DFT results

* zirconium molybdate (ZrMo2O8) in P-31c: hybrid DFT (HSE06) calculated E_gap 4.49 eV